Calculated properties

Ir4HfMg3 in No. 123 by r2SCAN => mean ε2 over 800–2500 nm (interband only, no Drude term) 17
Pd6Mn2B in No. 123 by r2SCAN => mean ε2 over 800–2500 nm (interband only, no Drude term) 34
NbWIr2 in Pmmm by r2SCAN => mean ε2 over 800–2500 nm (interband only, no Drude term) 14
Ca3SrGeSi3 in No. 25 by r2SCAN => mean ε2 over 800–2500 nm (interband only, no Drude term) 7.8
V3WRu2 in P4/mmm by r2SCAN => mean ε2 over 800–2500 nm (interband only, no Drude term) 65
yttrium diselenide in No. 129 by r2SCAN => mean ε2 over 800–2500 nm (interband only, no Drude term) 0.72
AlIn2Pd5 in No. 55 by r2SCAN => mean ε2 over 800–2500 nm (interband only, no Drude term) 55
Sn2Pt9Zr in No. 123 by r2SCAN => mean ε2 over 800–2500 nm (interband only, no Drude term) 28
CuHf2P in No. 11 by r2SCAN => mean ε2 over 800–2500 nm (interband only, no Drude term) 22
one-dimensional long-period superstructure Cu3Pd in No. 123 by r2SCAN => mean ε2 over 800–2500 nm (interband only, no Drude term) 42
ScRu2Sn2 in Pmmn by r2SCAN => mean ε2 over 800–2500 nm (interband only, no Drude term) 33
Rh2Nb in No. 65 by r2SCAN => mean ε2 over 800–2500 nm (interband only, no Drude term) 48
InAu2Pd5 in No. 139 by r2SCAN => mean ε2 over 800–2500 nm (interband only, no Drude term) 54
SnY4AsTe2 in No. 10 by r2SCAN+rVV10 => mean ε2 over 800–2500 nm (interband only, no Drude term) 4.2
PtCa6Ba2 in No. 225 by r2SCAN => mean ε2 over 800–2500 nm (interband only, no Drude term) 27
Sn4BiSb3 in Pm-3m by r2SCAN+rVV10 => mean ε2 over 800–2500 nm (interband only, no Drude term) 54